Simulation summary

With DD-RSH-CAM, we obtain for a B_Se center in tetragonal ordered Mg₀.₅Zn₀.₅Se (P-4m2) (an ordered alloy) a transition level above valence band (0/-1) of 2.09 eV, a transition level below conduction band (0/-1) of 1.66 eV, a transition level above valence band (-1/-2) of 3.34 eV and a transition level below conduction band (-1/-2) of 0.41 eV.

With DD-PBE0 on HSE06 geometries, we obtain for Mg_Al-Zn_Al in α-Al₂O₃ (charge 0, spin 1, about C1 symmetry, nucleus: Zn with 6 O at 1.92 to 2.24 Å, part of the defect, 2.24 Å from the atom with the most spin) a net spin on the atom (in its Voronoi cell) of 0.126 electrons.

With LDA on PBEsol geometries, we obtain for a-Ru₃₅W₆₅ (melt-quenched) (remark: one sample is partly crystalline; a learned potential made the glass) a density of states at the Fermi level of 0.81 states/(eV atom).

With r²SCAN on r²SCAN+rVV10 geometries, we obtain for a free-standing (001) slab of antipolar orthorhombic (Pbca) Hf₀.₅Zr₀.₅O₂ with 6 cation layers (indexed on a 10.0 × 5.2 × 5.1 Å cell, Hf and Zr in alternate planes, bare, doped with 2 La for Hf and 1 O vacancy per 53 Å² cell, dopants in the second cation layer) (remark: not checked against measurements) a solution energy (taking up hexagonal La2O3 and giving off monoclinic HfO2) of -0.292 eV per La and a change on doping in the vacuum-level step (face near the dopants minus far face) of 1.29 eV.

Calculations on a surface Hf atom (bonded to 5 F and 2 O, and to O of the adsorbate; 1.2 Å below the adsorbate-free surface's top heavy atom) beside adsorbed atomic O on fluorinated monoclinic HfO₂(-111) with a surface F density of 18.3 × 10¹⁴ cm⁻² (coverage 0.76 per nm²) with PBEsol ΔSCF on r²SCAN+rVV10 geometries (remark: its lab check passed, but had no case like this; the surface is metastable, as it has a lower form; a bond of the surface opens; less sure for a transition metal in a compound) yield a core-level Hf 4f7/2 binding-energy shift (relative to the substrate's own line) of 1.46 eV.

With HSE06 on r²SCAN geometries, we obtain for a Ga atom (bonded to 4 O at 1.83 to 1.88 Å) (the highest in coupling of 5 such) in amorphous In-Ga-Zn oxide (In:Ga:Zn = 2:3:1) (defect-free, quenched sample 3) (remark: such values missed their lab check; a learned potential made the glass) a quadrupole coupling C_Q of ⁷¹Ga of 18.0 MHz.

Calculations on an O atom (bonded to 2 Hf at 1.90 to 1.95 Å with an angle of 140°; 2.5 Å from the defect's centre; 2.7 Å into the monoclinic HfO2(001) from the electrode's outer plane) at an O vacancy (1.9 Å into the monoclinic HfO2(001) from the electrode's outer plane) in a stack of monoclinic HfO₂(001) sandwiched between TaN(001) electrodes with r²SCAN ΔSCF (remark: atoms' shifts narrowly missed their lab check; one small model of the interface; the stack has a lower, rebuilt form; atoms move off their sites; the oxide's binding energies are probably too high) yield a core-level O 1s binding energy (from the Fermi level, calibrated to one measured line) of 530.57 eV.

Calculations on an Ir_B center in cubic BN (F-43m) with HSE06 yield a zero phonon line (electron capture at charge +1) of 3.04 eV, a relaxation energy (electron capture at charge +1) of 0.47 eV, a mean phonon energy (electron capture at charge +1) of 132 meV, a lower bound on the Huang Rhys factor (electron capture at charge +1) of 3.5, a classical barrier to nonradiative capture (electron capture at charge +1) of 3.53 eV and an emission peak if radiative (electron capture at charge +1) of 2.57 eV.

With HSE06, we obtain for a Si vacancy defect near the (001) Si/HfSiO₄ interface (4.6 Å into the Si from interface 1, the upper (001) face of Si against HfSiO4, at a site bonded to 4 Si) (remark: one site in one model; a nearby site is lower; a lower state of another sort isn't counted; not converged with the cell's size; this method missed its lab check) an effective correlation energy U (charge +1) of 0.18 eV, an effective correlation energy U (charge 0) of 0.78 eV and an effective correlation energy U (charge -1) of 0.26 eV.

With r²SCAN+rVV10, we obtain for the reaction Se-Se + H2 → Se-H + H-Se of one molecule with one Se-Se bond in a-As₂Se₃ (at one 2.36 Å bond picked as typical, with the attacked Se bonded to 1 Se and 1 As, and the leaving Se to 1 Se and 1 As at an angle of 108° to the bond) (remark: a learned potential made the glass) a zero-point correction to the energy of the molecule beside the bond before it reacts (relative to the free gas and the empty glass) of 0.10 eV and a zero-point correction to the reaction energy (from the free gas and the empty glass) of 0.12 eV.

Calculations on a Ca_Ga center in monoclinic Ga₂O₃ (on the Ga site with 6 O neighbours at a mean 2.00 Å, net spin 1 μB at charge 0 and 0 μB at charge -1) with DD-r²SCAN (remark: the carrier changes its orbital on the way; such barriers missed their lab check, and real ones can be far lower) yield a classical capture barrier from the configuration-coordinate curves (electron capture at charge 0) of 1.06 eV and a Marcus capture barrier (electron capture at charge 0) of 1.32 eV.

With PBEsol, we obtain for the band of the Si-C stretch of CH3 bonded to Si (mixed with the rock of CH3 bonded to Si; 3 modes per cell) at the reacting site after the step N-H* + SiMe3(NMe2) → N-SiMe3* + HNMe2 on β-phase Si₃N₄ (10-10) surface with areal densities of 4.5 NH₂/nm² and 4.5 NH/nm² (1.3 nm² cell) (remark: the product may have lower forms) a mean length of the stretching bonds of 1.880 Å.

With HSE06, we obtain for a Zn_Y center in cubic O₃Y₂ (charge 0, spin 1/2, on the Y site with 6 O at a mean 2.28 Å, about C1 symmetry, nucleus: O with 4 Y at 2.26 to 2.37 Å, 2.79 Å from the atom with the most spin) (remark: a lower, rearranged state exists) a principal ¹⁷O hyperfine value (smallest in size) of -1.30 MHz, a principal ¹⁷O hyperfine value (middle in size) of -1.46 MHz, a principal ¹⁷O hyperfine value (largest in size) of -36.9 MHz and a core-polarization part of the isotropic ¹⁷O hyperfine coupling of 10.0 MHz.

With LAK on r²SCAN geometries, we obtain for an O atom (bonded to 1 In and 2 Zn; to 1 In and 3 Zn without the defect; 3.48 Å from the defect) at an O vacancy (charge +2; the missing O was bonded to 1 In, 1 Ga and 2 Zn; nearest metals Zn at 2.1 Å, Zn at 2.3 Å, In at 2.4 Å, Ga at 2.4 Å and Zn at 3.3 Å) in a-In–Ga–Zn–O with cation ratio In:Ga:Zn = 2:1:3 (remark: such values missed their lab check; a learned potential made the glass) a quadrupole coupling C_Q of ¹⁷O of 2.54 MHz.

Calculations on Ti on Mg's site in MgZn3Se4 (P-43m) (an ordered alloy) with HSE06 yield a distance from the Ti atom to its nearest neighbour, Se (charge +2) of 2.41 Å, a displacement of the Ti atom from the lattice site (charge +2) of 0.02 Å, a distance from the Ti atom to its nearest neighbour, Se (charge +1) of 2.49 Å, a displacement of the Ti atom from the lattice site (charge +1) of 0.01 Å, a distance from the Ti atom to its nearest neighbour, Se (charge 0) of 2.55 Å and a displacement of the Ti atom from the lattice site (charge 0) of 0.00 Å.

Calculations on an adsorbed H atom on the mixed Co–Si termination of CoSi(100) in the presence of preadsorbed P (5.1 atoms nm⁻²) (1.56 nm² cell) with optB88-vdW//rev-vdW-DF2 (remark: the same calculation in rev-vdW-DF2 missed its lab check on clean surfaces) yield a formation energy (against H2(g)) of -0.15 eV.

Calculations on an O atom (bonded to 3 In; 3.20 Å from the defect) at interstitial H (charge +1; as a hydroxyl; nearest metals In at 2.6 Å, In at 2.6 Å, In at 2.7 Å, In at 2.7 Å and In at 2.8 Å) in a-In–Ga–Zn–O with cation ratio In:Ga:Zn = 5:1:3 with HSE06 on r²SCAN geometries (remark: such values missed their lab check; a learned potential made the glass) yield a quadrupole coupling C_Q of ¹⁷O of 5.46 MHz.

Calculations on the etch step (*O)SiF3 + CHF3(g) → *OCHF2 + SiF4(g) (CHF3 breaking the last Si-O back bond; once the site has reacted with 2 HF) on a-SiO₂ with 4.1 surface OH sites per nm² (at the Si that starts bonded to F at 1.56, F at 1.57, F at 1.57 and O at 1.60 Å, whose 1.60 Å bond breaks, 1.45 nm² cell) with HSE06-D3(BJ)//r²SCAN+rVV10 (remark: one patch of a glass that a learned potential made; one site of one small amorphous model; the surface is metastable, as it has a lower form) yield a calculated gap of the thin slab with its surface states (before the step) of 7.52 eV, a highest occupied level of the slab (before the step, relative to vacuum) of -9.15 eV, a lowest unoccupied level of the slab (before the step, relative to vacuum) of -1.62 eV, a calculated gap of the thin slab with its surface states (after the step, with any gaseous product gone) of 7.36 eV, a highest occupied level of the slab (after the step, with any gaseous product gone, relative to vacuum) of -9.02 eV and a lowest unoccupied level of the slab (after the step, with any gaseous product gone, relative to vacuum) of -1.66 eV.

With HSE06 on r²SCAN geometries, we obtain for an O atom (bonded to 2 In and 1 Ga; 3.66 Å from the defect) at interstitial H (charge +1; as a hydroxyl; nearest metals Ga at 2.3 Å, Ga at 2.5 Å, In at 2.5 Å, Ga at 2.6 Å and Ga at 3.0 Å) in non-crystalline In-Ga oxide of metal composition In:Ga = 1:5 (remark: such values missed their lab check; a learned potential made the glass) a quadrupole coupling C_Q of ¹⁷O of 5.22 MHz.

With DD-r²SCAN + one-dimensional multiphonon theory with HSE06 coupling, we obtain for Sn on Ga's site next to W on In's site in InGaZnO4 (P2/m) (with its cations ordered, on the In site with 6 O neighbours at a mean 2.19 Å, net spin 1 μB at charge +3 and 2 μB at charge +2) (remark: the same atoms are lower as another defect; the pair isn't bound at some charges; from an extrapolated curve; other routes probably dominate; such values missed their lab check badly, and real capture can be far faster) a direct multiphonon capture cross-section at 300 K (electron capture at charge +3) of 9.8e-16 cm².

Calculations on HCOO adsorbed on Ru(10-15) precovered with 1.2 dmpd per nm² (1.69 nm² cell, dmpd: 2,4-dimethylpentadienyl) with rev-vdW-DF2 (remark: this method missed its lab check on clean surfaces) yield a formation energy (against H2O(g), CH4(g) and H2(g)) of 0.11 eV.

With HSE06, we obtain for Si_Zr-Sr_Zr in monoclinic O₂Zr (P2₁/c) (charge -1, spin 1/2, about C1 symmetry, nucleus: Zr with 7 O at 2.03 to 2.24 Å, 2.21 Å from the atom with the most spin) (remark: this charge is never the stable one; the isotropic part is numerically unsure by about 3 MHz; the isotropic part lacks core polarization) an isotropic ⁹¹Zr hyperfine coupling a of 7.53 MHz.

Calculations on the band of the Si-H stretch of SiH bonded to Ge and two Si (one mode per cell) at the reacting site after the step GeH4(g) → GeH3* + H* (at two bonded surface atoms (bare Ge and bare Ge)) on otherwise H-passivated (110) surface of Si (1.3 nm² cell) with rev-vdW-DF2 (remark: not checked against measurements; the product may have lower forms) yield an infrared intensity (per cell, field normal to the surface) of 8.4 km/mol.

Calculations on a Ge vacancy near the SiO₂/Si₀.₇₅Ge₀.₂₅(110) interface (Si₀.₇₅Ge₀.₂₅ strained to Si) (4.6 Å into the Si0.75Ge0.25 from interface 2, at a site bonded to 4 Si) with HSE06 (remark: one site in one model; one charge is only metastable; a nearby site is lower; a lower state of another sort isn't counted; includes a wider rearrangement of the stack; the carrier is trapped on other atoms nearby; its rebonding leaves an atom further out short of a bond; this method missed its lab check) yield a transition level above valence band of amorphous SiO2 (-1/-2) of 2.73 eV and a transition level below conduction band of amorphous SiO2 (-1/-2) of 4.74 eV.